Experimentally, InN (Fm-3m) has a bulk modulus of 163 GPa (rock-salt, high-pressure phase, zero-pressure value, energy-dispersive XRD). We ran PBE on B1 InN and found that its incompressibility is 161 GPa.
We ran MACE-MPA-0+D3(BJ) (machine-learned potential) on GaInNAs (Cm) and found that its incompressibility is 61 GPa.
When YBaO3 (Imma) is calculated with AM05, the incompressibility is 98 GPa.
When Y2AuO4 (I4/mmm) is calculated with SevenNet-l3i5 (machine-learned potential), the incompressibility is 137 GPa.
We ran PET-OMat-S (machine-learned potential) on Al5P3As2 (R3m) and found that its incompressibility is 75 GPa.
We ran PBEsol on KRbAu2 (Fm-3m) and found that its incompressibility is 22 GPa.
We ran PBE on Ca6GaN5 (P63/mcm) and found that its incompressibility is 71 GPa.
We ran PET-OMat-S+D3(BJ) (machine-learned potential) on Cu3SbS3 (R3c) and found that its incompressibility is 49 GPa.
We ran MACE-MPA-0 (machine-learned potential) on Sn2Ge7C3 (P3m1) and found that its incompressibility is 55 GPa.
We ran PBE on Co3Rh (Pm-3m) and found that its incompressibility is 199 GPa.
We ran PET-OMat-S+D3(BJ) (machine-learned potential) on AlB3N2P2 (Imm2) and found that its incompressibility is 57 GPa.
We ran PET-OMAD-S (machine-learned potential) on TlSbO3 (R-3) (remark: doubtful: it relaxed to a cell whose proportions differ from the given one's by over 8%) and found that its incompressibility is 20 GPa.
When InBP2 (R3m) is calculated with MACE-MPA-0 (machine-learned potential), the incompressibility is 72 GPa.
Experimentally, C (diamond, Fd-3m) has a bulk modulus of 440 GPa. We ran GFN1-xTB (tight binding) on 4H diamond (C) (P63/mmc) and found that its incompressibility is 530 GPa.
We ran PET-OMat-S (machine-learned potential) on Sc2InN3 (Immm) and found that its incompressibility is 179 GPa.
When Pd6PtCo7 (P4/mmm) is calculated with MACE-MPA-0 (machine-learned potential), the incompressibility is 185 GPa.
As measured, unstrained NbS2 (phase not stated) has a bulk modulus of 57 GPa. We ran vdW-DF-cx on NbS2 (P-3m1) (on the lattice of PtS2) and found that its incompressibility is 104 GPa.
When Sn2GeSi3N8 (Pm) is calculated with SevenNet-0 (machine-learned potential), the incompressibility is 139 GPa.
We ran PBEsol on MoNbC2 (P4/mmm) and found that its incompressibility is 338 GPa.
We ran PET-OMat-S (machine-learned potential) on MnTiCa2O6 (P4/mmm) (remark: not the ground state) and found that its incompressibility is 156 GPa.
When Zn2HgCd3Se6 (Cm) is calculated with PET-OMAD-S (machine-learned potential), the incompressibility is 54 GPa.
When TlAlBi2 (P4/mmm) is calculated with PET-OMAD-S (machine-learned potential), the incompressibility is 50 GPa.
When WP (P-6m2) is calculated with MACE-MPA-0 (machine-learned potential), the incompressibility is 312 GPa.
We ran PET-MAD-S 1.6 (machine-learned potential) on Y4PTe3 (Pm-3m) and found that its incompressibility is 66 GPa.
When InGaSe3 (R32) is calculated with MACE-MPA-0 (machine-learned potential), the incompressibility is 59 GPa.
We ran MACE-MPA-0 (machine-learned potential) on Au5Sb (R32) and found that its incompressibility is 110 GPa.
We ran PET-OMat-S (machine-learned potential) on PbSi3CGe3 (R3m) and found that its incompressibility is 73 GPa.
When In4TeSe2S (P3m1) is calculated with PBE+D3(BJ), the incompressibility is 27 GPa.
When WFe7 (Im-3m) is calculated with EAM (force field), the incompressibility is 205 GPa.
We ran SevenNet-0 (machine-learned potential) on Ga3AlAs2Bi2 (Cm) and found that its incompressibility is 42 GPa.
We ran PBEsol on ZnSiCS (P3m1) and found that its incompressibility is 137 GPa.
When VTa2N3 (P3) is calculated with MACE-MPA-0 (machine-learned potential), the incompressibility is 283 GPa.